Simulation summary

When PtLi2Cu4 (I4/mmm) is calculated with DFT (PBEsol), the electron-phonon resistivity at 300 K is 7.1 uOhm cm.